[LAK on r2SCAN geometries] InGaZnO4 (amorphous, low density, 4.75 g/cm³), In atom (bonded to 5 O; to 6 O without the defect; 2.33 Å from the defect) at an O vacancy holding two H (charge +2; as one H on metal and a hydroxyl; the missing O was bonded to 2 In and 1 Ga; nearest metals Ga at 1.7 Å, In at 2.0 Å, In at 2.3 Å, In at 3.6 Å and Zn at 4.6 Å) (remark: such values missed their lab check, which had only other elements; a learned potential made the glass): quadrupole coupling C_Q of ¹¹⁵In = 263 MHz
[LAK on r2SCAN geometries] amorphous 4:2:3 indium-gallium-zinc oxide, In atom (with a share of the trapped electrons; neighbours O at 2.08, 2.13, 2.23 and 2.52 Å; nearest metal Ga at 2.69 Å; 1.69 Å from the defect) at an O vacancy (charge 0; the missing O was bonded to 1 In, 1 Ga and 1 Zn; nearest metals Ga at 1.5 Å, In at 1.7 Å, Zn at 2.3 Å, In at 3.2 Å and Zn at 3.4 Å) (remark: such values missed their lab check, which had only other elements; a learned potential made the glass): quadrupole coupling C_Q of ¹¹⁵In = -362 MHz, field-gradient asymmetry η = 0.38
[HSE06 on r2SCAN geometries] amorphous In2O3, In atom (neighbours O at 2.12, 2.14, 2.15, 2.18 and 2.18 Å; nearest metal In at 3.18 Å; 2.69 Å from the defect) at interstitial H (charge +1; as a hydroxyl; nearest metals In at 2.7 Å, In at 2.7 Å, In at 2.8 Å, In at 3.1 Å and In at 3.3 Å) (remark: such values missed their lab check, which had only other elements; a learned potential made the glass; includes a lasting rearrangement of the glass): quadrupole coupling C_Q of ¹¹⁵In = 203 MHz, field-gradient asymmetry η = 0.29
[r2SCAN] amorphous 3:1:1 indium-gallium-zinc oxide, In atom (bonded to 5 O; 3.69 Å from the defect) at an O vacancy holding one H (charge -1; as H on metal; the missing O was bonded to 2 In and 1 Zn; nearest metals Ga at 1.1 Å, Zn at 1.8 Å, Zn at 2.0 Å, In at 3.3 Å and Zn at 3.4 Å) (remark: such values missed their lab check, which had only other elements; a learned potential made the glass; it may ionize in a larger cell; metals trap two of the electrons, and in HSE06 such forms are almost never as stable as charge +1): quadrupole coupling C_Q of ¹¹⁵In = -285 MHz, field-gradient asymmetry η = 0.53
[r2SCAN] amorphous 3:1:2 indium-gallium-zinc oxide, In atom (bonded to 6 O; 3.87 Å from the defect) at an O vacancy (charge 0; the missing O was bonded to 3 In; nearest metals In at 1.8 Å, In at 1.8 Å, In at 2.1 Å, Ga at 3.6 Å and Zn at 3.7 Å) (remark: such values missed their lab check, which had only other elements; a learned potential made the glass; the sign means little, as η is near 1): quadrupole coupling C_Q of ¹¹⁵In = -172 MHz, field-gradient asymmetry η = 0.90
[LAK on r2SCAN geometries] amorphous 5:1:3 indium-gallium-zinc oxide, In atom (bonded to 5 O; to 4 O without the defect; 2.55 Å from the defect) at interstitial H (charge -1; as a hydroxyl; nearest metals Zn at 2.4 Å, In at 2.6 Å, Zn at 2.6 Å, In at 2.7 Å and Zn at 2.9 Å) (remark: such values missed their lab check, which had only other elements; a learned potential made the glass; it may ionize in a larger cell; metals trap two of the electrons, and in HSE06 such forms are almost never as stable as charge +1; includes a lasting rearrangement of the glass): quadrupole coupling C_Q of ¹¹⁵In = 270 MHz
[r2SCAN] amorphous 2:1:1 indium-gallium-zinc oxide, In atom (bonded to 5 O; to 6 O without the defect; 2.13 Å from the defect) at an O vacancy (charge 0; the missing O was bonded to 1 In and 2 Ga; nearest metals Ga at 1.6 Å, Ga at 1.6 Å, In at 2.1 Å, Zn at 3.2 Å and In at 3.2 Å) (remark: such values missed their lab check, which had only other elements; a learned potential made the glass): quadrupole coupling C_Q of ¹¹⁵In = -297 MHz, field-gradient asymmetry η = 0.74
[r2SCAN] a-In-Zn-O (cation ratio In:Zn = 1:1), In atom (bonded to 6 O; 3.18 Å from the defect) at an O vacancy holding two H (charge +2; as one H on metal and a hydroxyl; the missing O was bonded to 2 In and 1 Zn; nearest metals Zn at 1.9 Å, In at 2.0 Å, In at 2.3 Å, In at 3.2 Å and In at 3.4 Å) (remark: such values missed their lab check, which had only other elements; a learned potential made the glass): quadrupole coupling C_Q of ¹¹⁵In = -268 MHz, field-gradient asymmetry η = 0.70
[HSE06 on r2SCAN geometries] amorphous In-Ga oxide (In:Ga = 3:1), In atom (bonded to 6 O; 3.98 Å from the defect) at an O vacancy (charge 0; the missing O was bonded to 3 In and 1 Ga; nearest metals In at 1.9 Å, In at 2.2 Å, In at 2.5 Å, Ga at 3.1 Å and Ga at 3.5 Å) (remark: such values missed their lab check, which had only other elements; a learned potential made the glass; it may ionize in a larger cell; includes a lasting rearrangement of the glass; the sign means little, as η is near 1): quadrupole coupling C_Q of ¹¹⁵In = -184 MHz
[r2SCAN] amorphous In-Ga-Zn oxide (In:Ga:Zn = 4:1:1), In atom (bonded to 6 O; 3.24 Å from the defect) at an O vacancy holding one H (charge +1; as H on metal; the missing O was bonded to 3 In and 1 Ga; nearest metals In at 2.2 Å, In at 2.3 Å, Zn at 2.8 Å, In at 2.8 Å and Ga at 3.3 Å) (remark: such values missed their lab check, which had only other elements; a learned potential made the glass): quadrupole coupling C_Q of ¹¹⁵In = -179 MHz, field-gradient asymmetry η = 0.81
[r2SCAN] amorphous 2:2:1 indium-gallium-zinc oxide, In atom (bonded to 6 O; to 5 O without the defect; 3.24 Å from the defect) at interstitial H (charge -1; as a hydroxyl; nearest metals In at 2.5 Å, In at 2.7 Å, Ga at 2.8 Å, In at 2.8 Å and In at 2.9 Å) (remark: such values missed their lab check, which had only other elements; a learned potential made the glass; metals trap two of the electrons, and in HSE06 such forms are almost never as stable as charge +1): quadrupole coupling C_Q of ¹¹⁵In = -305 MHz, field-gradient asymmetry η = 0.44
[r2SCAN] a-In-Ga-O (cation ratio In:Ga = 1:2), In atom (bonded to 5 O; 3.24 Å from the defect) at an O vacancy (charge +2; the missing O was bonded to 1 In and 2 Ga; nearest metals Ga at 1.7 Å, Ga at 1.9 Å, In at 2.2 Å, In at 3.2 Å and Ga at 3.5 Å) (remark: such values missed their lab check, which had only other elements; a learned potential made the glass): quadrupole coupling C_Q of ¹¹⁵In = 286 MHz, field-gradient asymmetry η = 0.71